Simulation summary

crystal, space group, functional, result, experiment
Cs2MnCl4, P2_1/m, r2SCAN+U+rVV10, nearest neighbours (Mn–Cl) 2.34 Å; nearest neighbours (Cs–Cl) 3.38 Å, -
Y8C3NSe3, R-3m, r2SCAN meta-GGA, interband ε2 (3 eV) 4.6; interband ε2 (5 eV) 7.3, -
CaTi2O5, Pbam, r2SCAN meta-GGA, shear modulus 69.3 GPa; Young's modulus 179 GPa; Poisson ratio 0.29; density 3.80 g/cm³; hydrostatic bulk modulus 137 GPa; universal anisotropy index 0.40, -
YSc3Te6, P2_1/m, r2SCAN+rVV10, electron mass (along b) 0.49 m_e; electron mass (at 13° from [10−1]) 1.5 m_e; electron mass (at 14° from [101]) 2.1 m_e, -
KLiVCl6, C2, r2SCAN+U+rVV10, mean Bader charge (K) 0.88 e; mean Bader charge (Li) 0.91 e; mean Bader charge (V) 1.96 e; mean Bader charge (Cl) -0.62 e, -
Zr3C, R-3m, r2SCAN meta-GGA, bulk modulus 114 GPa, -
TaNb2Mo, P4/mmm, r2SCAN meta-GGA, shear modulus 46.3 GPa; Young's modulus 129 GPa; Poisson ratio 0.39; density 11.1 g/cm³; hydrostatic bulk modulus 204 GPa; universal anisotropy index 0.92, -
La2ZnSi, Imm2, r2SCAN meta-GGA, volume 25 Å³/atom, -
RbAuTe2, P4/mbm, r2SCAN+rVV10, energy above hull 0.0 meV/atom; cohesive energy 3.01 eV/atom; density 6.43 g/cm³; formation energy with spin-orbit coupling -0.596 eV/atom, -
TaVWMo, F-43m, r2SCAN meta-GGA, plasma frequency 7.53 eV; rms Fermi velocity 6.24 ×10⁵ m/s; resistivity times mean free path 6.23 ×10⁻¹⁶ Ω m², -
MgMnMo2N4, P2/c, r2SCAN shifted to the HSE06 gap, refractive index at long wavelengths 3.43; electronic permittivity 11.7; refractive index at 589 nm 3.94; birefringence at long wavelengths 0.475; birefringence at 589 nm 0.589; onset of direct absorption at 1 per μm 1.90 eV, -
LiLa2HO3, Immm, r2SCAN shifted to the HSE06 gap, onset of direct absorption at 1 per μm 4.03 eV; calculated onset above band gap 0.90 eV; onset of direct absorption at 10 per μm 5.17 eV; direct absorption at 589 nm 0.00 per μm; efficiency of an ideal solar cell 0.5 μm thick by direct absorption 0.0 %, -
ordered CaIn1.5Ga0.5, P3m1, r2SCAN meta-GGA, field gradient Vzz (Ga) 1.92 ×10²¹ V/m²; field gradient's asymmetry (Ga) 0.00; quadrupole coupling size (Ga) 7.96 MHz; highest NQR line (Ga) 3.98 MHz, -
Sc2Mg3Zr2, Cmmm, r2SCAN meta-GGA, field gradient Vzz (Sc) -0.20 ×10²¹ V/m²; field gradient's asymmetry (Sc) 0.07; quadrupole coupling size (Sc) 1.08 MHz; highest NQR line (Sc) 0.232 MHz; field gradient Vzz (Zr) 3.86 ×10²¹ V/m²; field gradient's asymmetry (Zr) 0.41, -
CaPt2ZnSi2, P-3m1, r2SCAN meta-GGA, nearest neighbours (Pt–Si) 2.41 Å; nearest neighbours (Pt–Zn) 2.73 Å; nearest neighbours (Ca–Si) 3.19 Å, -
NbVCSe2, P3m1, r2SCAN+rVV10, elastic constant (C11) 256 GPa; elastic constant (C12) 52.1 GPa; elastic constant (C13) 20.5 GPa; elastic constant (C33) 68.1 GPa; elastic constant (C44) 19.9 GPa; elastic constant (C14) 0.0 GPa, -
ZrRhSi, P2_1/m, r2SCAN meta-GGA, interband ε2 (3 eV) 16; interband ε2 (5 eV) 9.0, -
Na2Cu4S3, C2/m, r2SCAN meta-GGA, energy of formation -0.6 eV/atom, -
Y2Ni3IrGe4, P-4m2, r2SCAN meta-GGA, volume 16 Å³/atom, -
Ba4ZnIr2O10, Cmc2_1, r2SCAN shifted to the HSE06 gap, refractive index at 589 nm (along a) 2.24; refractive index at 589 nm (along b) 2.31; refractive index at 589 nm (along c) 2.01, -
ZrTiFe, Imma, r2SCAN meta-GGA, permittivity at 633 nm (ε1) -1.4; permittivity at 633 nm (ε2) 28, -
Y4SiTe3, Cmmm, r2SCAN+rVV10, energy of formation -1.5 eV/atom, -
TiCuGa2, P4/mmm, r2SCAN meta-GGA, volume 14 Å³/atom, -
ThSbSe, P4/nmm, r2SCAN+rVV10, absorption of a small sphere in water (400 to 700 nm) 14 μm²/μm³; absorption of a small sphere in water (700 to 1350 nm) 8.5 μm²/μm³, -
BaIr2BAs, I4mm, r2SCAN meta-GGA, shear modulus 60.3 GPa; Young's modulus 151 GPa; Poisson ratio 0.25; density 10.4 g/cm³; hydrostatic bulk modulus 93.3 GPa; universal anisotropy index 1.3, -
La2GeS5, P2_1/c, r2SCAN+rVV10, energy above hull 64 meV/atom; cohesive energy 5.21 eV/atom; density 4.14 g/cm³, density = 4.45 g/cm³ (monoclinic)
TlYSi2O6, C2/c, r2SCAN meta-GGA, energy above hull 48 meV/atom; cohesive energy 6.18 eV/atom; density 5.44 g/cm³; formation energy with spin-orbit coupling -2.904 eV/atom, -
Ag4SF, P-1, r2SCAN meta-GGA, shear modulus 13.1 GPa; Young's modulus 36.9 GPa; Poisson ratio 0.41; density 7.85 g/cm³; hydrostatic bulk modulus 62.6 GPa; universal anisotropy index 2.1, -
LiNpS2, I41/amd, r2SCAN meta-GGA, mean Bader basin volume (Li) 4.2 Å³; mean Bader basin volume (Np) 20.6 Å³; mean Bader basin volume (S) 32.0 Å³, -
ordered BeSn0.5Ge0.5As2, I-4, GW (G0W0 from r2SCAN), calculated band gap 1.5 eV, -
fluorite-type CuAl2, Fm-3m, r2SCAN meta-GGA, colour CIELAB (L*) 65; colour CIELAB (a*) 2; colour CIELAB (b*) -30; colour CIELAB (C*) 31, -
Hf2VRu5B2, P4/mbm, r2SCAN meta-GGA, quadrupole coupling size (V) 0.784 MHz; highest NQR line (V) 0.168 MHz; field gradient Vzz (B) -0.03 ×10²¹ V/m², -